When an interface-adjacent O vacancy for o-HfO2(100) on a-SiO2 (interface 2, 5.7 Å deep in orthorhombic HfO2, Hf coordination 3) is calculated with DFT-HSE06 (remark: one site in one model; shallow levels aren't counted; a nearby site is lower; a lower state of another sort isn't counted), the lowest-energy charge state with the Fermi level at the valence-band maximum of orthorhombic HfO2 is 2 e and the preferred charge state with EF at the bottom of the conduction band of orthorhombic HfO2 is -2 e.

When Hf-doped α-Ga2O3 (R-3c) with 3.12% of the Ga sites substituted (1.3×10²¹ cm⁻³) (periodic charge-neutral doping, pristine r2SCAN lattice constants, SOC not included) is calculated with HSE06 on r²SCAN geometries (remark: not checked against measurements), the free-electron-to-donor ratio n/ND is 1 and the calculated bandgap of the undoped material is 4.616 eV.

When a Zn atom (bonded to 4 O; 3.13 Å from the defect) at interstitial H (charge -1; as H on metal; nearest metals Ga at 1.6 Å, Ga at 2.7 Å, Zn at 3.0 Å, Zn at 3.0 Å and Ga at 3.1 Å) in amorphous Ga-Zn mixed oxide with a molar Ga-to-Zn ratio of 2:1 is calculated with DFT-r2SCAN (remark: not checked against measurements; a learned potential made the glass; usually not the lowest form at this charge; without the cell's charged background, about 0.2 eV higher per unit of positive charge; with the core hole its sign may differ), the initial-state Zn 1s core-level binding energy shift relative to the Zn average in the defect-free film is -0.02 eV and the initial-state contribution to the Zn 1s binding energy shift, referenced to the same atom with no defect present is -0.06 eV.

When gaseous COBr2 (name: carbonyl bromide) is calculated with binary-encounter-Bethe (BEB) theory on G0W0 levels//ωB97X-D3(BJ) (remark: not checked against measurements), the electron energy E_max at peak ionization cross section is 71 eV.

When gaseous GeMe3(StBu) (name: (tert-butanethiolato)trimethylgermane) is calculated with binary-encounter-Bethe (BEB) theory on G0W0 levels//ωB97X-D3(BJ) (remark: not checked against measurements), the kiz (Maxwellian, Te = 2 eV) is 9.2e-16 m³/s, the kiz (Maxwellian, Te = 3 eV) is 6.9e-15 m³/s, the kiz (Maxwellian, Te = 5 eV) is 4.3e-14 m³/s and the kiz (Maxwellian, Te = 10 eV) is 2.2e-13 m³/s.

When Cl on O's site in a stack of amorphous HfO2 between TiN(001) electrodes (8.5 Å from the electrode's outer plane at interface 1, in the amorphous HfO2, at a site bonded to 3 Hf, 8.6×10¹³ per cm²) is calculated with LAK (remark: one site in one model), the defect charge q for the Fermi level at that of the electrode is 1 e, the defect-induced gain in Bader electrons of the electrode is 0.47 and the qB(Cl), the net Bader charge is -0.74 e.

When aqueous Si–N bond cleavage in SiF3-NHSi(OH)3 (Si3N4 cluster model) by H2O with the assistance of H3PO4 (explicit solvation by 3 further H2O, 1 mol/L etchant, second pathway other than the lowest identified, proceeding associatively) is calculated with ωB97M-V/SMD//B3LYP-D4 (remark: this method missed its lab check; ωB97M-V's Si-N barriers are far below those from measured etch rates), the ΔG‡(25 °C, largest rise from reactants or any earlier minimum) is 68.8 kJ mol⁻¹.

When the band of the Si-O stretch of OH bonded to Si (mixed with the motion of the slab's own bonds; bend of OH bonded to Si; 2 modes per cell) at the reacting site before the step O-SiMe3* + ZnEt2 → O-ZnEt* + SiMe3Et (earlier: SiMe3(NMe2) binds at O-H and loses NMe2 as HNMe2) on OH-terminated α-cristobalite SiO2(101) with 4.9 single Si-OH groups per nm² (A_cell = 1.6 nm²) is calculated with DFT-PBEsol (remark: not checked against measurements; rough, from few k-points), the IR band intensity per simulation cell (sum over both field directions parallel to the surface) is 170 km/mol.

When the transition state of the gas-phase ligand exchange TiCpCl3 + SiH3N(CH3)2 → Ti(N(CH3)2)CpCl2 + SiH3Cl (on the S = 0 spin surface) is calculated with ωB97X-D3(BJ), the absolute value of the imaginary frequency is 127 1/cm and the sum of Hirshfeld atomic charges Σq over the fragment from reactant 1 is 0.01 e.

We ran r²SCAN+rVV10 on the reaction Se-Se + CH3OH → Se-OCH3 + H-Se of one molecule with one Se-Se bond in GeSe2 (amorphous) (at the bond with the lowest-energy activated complex found) (remark: barely checked against measurements; a learned potential made the glass; probably about 0.2 eV too low, to judge by coupled cluster on molecules; a higher saddle may lie on the way) and found that its ETS − E(lowest state of the molecule beside the bond) is 1.69 eV.

We ran r²SCAN + one-dimensional multiphonon theory with HSE06 coupling on Ge substituting for Y in cubic Y2O3 (Y site type: 6 × O at mean 2.28 Å, spin polarization 0 μB at q = -1 and 1 μB at q = -2, metastable minimum used for q = -1) (remark: one vibration describes it poorly; such values missed their lab check badly, and real capture can be far faster) and found that its direct multiphonon-emission cross section for conduction-band electron capture at 300 K, q = -1 is 1.3e-20 cm².

We ran DFT-r2SCAN on GaSb:Zn (F-43m, N_Zn = 5.5×10²⁰ cm⁻³, 3.12% of Ga sites) (periodic supercell, dopant charge state q = 0, undoped r2SCAN+rVV10 cell parameters, site point group -43m) (remark: not checked against measurements) and found that its average Zn nearest-neighbor distance is 2.604 angstrom, its displacement of the Zn atom from its ideal lattice site is 0.00 angstrom and its average first-shell distance around the replaced atom in the undoped lattice is 2.643 angstrom.